Computed values

## magnesium acetylide (MgC$_{2}$) (#136), +1.6% (001) biaxial strain, out-of-plane dimension fixed
HSE06 hybrid DFT results
calculated E$_{g}$: 3.88 eV

## Bi1 Br1 Ca1 Te2 (#12)
r2SCAN meta-GGA results
m$_{e}$*: 0.27 m₀

## Nb2 Ni1 V1 (#40), uniaxial strain ε = -1.6% along [010]
r2SCAN meta-GGA results
maximum distance from V to its first-shell neighbors: 3.047 Å
mean lateral strain ε$_{lat}$: 0.527 %

## Cr2W5 (C2/m), -2.4% biaxial strain in the (010) plane
r2SCAN meta-GGA results
density of states N(E) averaged over approximately E$_{F}$ ± 0.2 eV: 0.488 states/eV per atom
strain energy E$_{s}$: 32.65 meV per atom
average in-plane normal stress (+ tensile, − compressive): -14.99 GPa

## C$_{14}$H$_{18}$Cu$_{2}$Cl$_{4}$N$_{2}$ (#12)
HSE06+D3 results
average volume per atom: 11.2 Å3/atom

## Al1 Ca5 Pb4 (#123), P = 0.5 GPa
r2SCAN meta-GGA results
density of states N(E) averaged over approximately E$_{F}$ ± 0.2 eV: 0.359 states/eV per atom

## Mg5Se4Te (I4/mmm)
MACE-MPA-0 (machine-learned potential) results
average volume per atom: 22.1 Å3/atom

## B4 Lu2 Rh5 (#69)
PET-OMat-S (machine-learned potential) results
average volume per atom: 13.3 Å3/atom